First-principles data

According to DFT (PBEsol), hexagonal hafnium zirconium molybdenum nitride Hf2Zr3MoN6 (P-62m, no. 189) has a bulk resistivity at room temperature of 37 μΩ cm.

According to DFT (r2SCAN), triclinic AgCuCdGeSe3S (P1, no. 1) (remark: doubtful: the gap is so narrow that the bands may be inverted) has an electron band mass of 0.06 m_e.

According to DFT (r2SCAN), monoclinic Ag2CdSiSe3Te (Cm, no. 8) (+1.5% biaxial strain in the (100) plane) has a cell volume per atom of 27 Å³ per atom.

At the HISS level, rhombohedral ordered CdS0.25Se0.75 (R3m, no. 160) (+1% biaxial strain in the (0001) plane) shows a calculated band gap E_g of 2.0 eV.

At the MS-B86bl level, tetragonal Ru2CuAl intermetallic (P4mm, no. 99) shows a cell volume per atom of 13 Å³ per atom.

According to PET-OMat-S (machine-learned potential), cubic LiZrCu4 intermetallic (F-43m, no. 216) has a polycrystalline P-wave velocity of 4.944 km/s, a transverse acoustic velocity v_T in polycrystalline form of 2.618 km/s and a Debye temperature from elastic constants of 361.6 K.

At the optPBE-vdW level, tetragonal ZnHgAl intermetallic (P4/nmm, no. 129) (remark: doubtful) shows a N(E) within ~0.4 eV of E_F of 0.321 states/eV per atom.

According to PET-OMat-S (machine-learned potential), cubic Rh7Ga intermetallic (Fm-3m, no. 225) has a lowest zone-centre optic mode frequency (negative when imaginary) of 107.8 cm⁻¹.